Simulation summary

With PET-OMat-S (machine-learned potential), we obtain for AlMoTi2C2 (P63mc) an enthalpy of formation of -0.67 eV atom⁻¹.

Calculations on Mn2Na6O7 (Pc) with PBE+U yield an enthalpy of formation of -1.75 eV atom⁻¹.

With WC, we obtain for Bi2Mo3Zr3 (R32) (remark: doubtful: it includes the strain energy of another functional's geometry) an enthalpy of formation of 0.02 eV atom⁻¹.

With PBE, we obtain for Hf3TiO8 (Cmmm) an enthalpy of formation of -3.20 eV atom⁻¹.

Calculations on MnSnTe3 (R3) with MACE-MPA-0 (machine-learned potential) (remark: doubtful: it relaxed to a cell whose proportions differ from the given one's by over 8%) yield an enthalpy of formation of -0.20 eV atom⁻¹.

With PBE, we obtain for Cs4HgCdTe2 (R-3m) an enthalpy of formation of -0.71 eV atom⁻¹.

With PBE+U, we obtain for CoMnGe2O6 (C2/c) an enthalpy of formation of -1.96 eV atom⁻¹.

With MACE-MPA-0 (machine-learned potential), we obtain for Hg2Sn2S2TeSe (Pmm2) an enthalpy of formation of -0.22 eV atom⁻¹.

With MACE-MPA-0 (machine-learned potential), we obtain for HgAg2Ni (C2/m) an enthalpy of formation of 0.16 eV atom⁻¹.

Calculations on CaSrTi2O6 (Amm2) with PBE yield an enthalpy of formation of -3.13 eV atom⁻¹.

Calculations on Ta2SrLi2Te7 (I4/mmm) with PBEsol (remark: doubtful: it includes the strain energy of another functional's geometry) yield an enthalpy of formation of -0.40 eV atom⁻¹.

Calculations on Al3B3N5P (Amm2) with PBE yield an enthalpy of formation of -0.32 eV atom⁻¹.

With SevenNet-0 (machine-learned potential), we obtain for ordered Mg0.5Zn0.5O (Cmmm) (initial structure: Cmmm, form 1) an enthalpy of formation of -2.04 eV atom⁻¹.

With r2SCAN, we obtain for AuTi3La2Si4 (P-4m2) an enthalpy of formation of -0.73 eV atom⁻¹.

Calculations on InCdAgSb2 (Cmc21) with PET-MAD-S 1.6 (machine-learned potential) (remark: doubtful: it relaxed to a cell whose proportions differ from the given one's by over 8%) yield an enthalpy of formation of 0.03 eV atom⁻¹.

Calculations on ordered Hf0.25Zr0.75O2 (P2) with PBEsol (remark: doubtful: it includes the strain energy of another functional's geometry) yield an enthalpy of formation of -3.50 eV atom⁻¹.

With PET-MAD-S 1.6 (machine-learned potential), we obtain for BGaAlSb3 (P3m1) an enthalpy of formation of 0.09 eV atom⁻¹.

With PBEsol, we obtain for a 2D sheet of CrTa3Se8 (remark: doubtful: it includes the strain energy of another functional's geometry) an enthalpy of formation of -0.68 eV atom⁻¹.

Calculations on V3Sb2 (R-3m) with PBEsol yield an enthalpy of formation of -0.11 eV atom⁻¹.

With TPSS, we obtain for BePbSSe (P3m1) (remark: doubtful: it includes the strain energy of another functional's geometry) an enthalpy of formation of -0.51 eV atom⁻¹.

Calculations on Gd3AlS4Se2 (Cmc21) with PBE+U yield an enthalpy of formation of -2.04 eV atom⁻¹.

Calculations on Bi2Ga3Au3 (Pmm2) with revTPSS (remark: doubtful: it includes the strain energy of another functional's geometry) yield an enthalpy of formation of 0.07 eV atom⁻¹.

With PET-OMat-S (machine-learned potential), we obtain for Ta2MoLi (Fm-3m) an enthalpy of formation of 0.19 eV atom⁻¹.

Calculations on C49 TiSi2 with r2SCAN yield an enthalpy of formation of -0.55 eV atom⁻¹. When TiSi2 (orthorhombic, Fddd) is measured, the formation enthalpy is -0.62 eV/atom.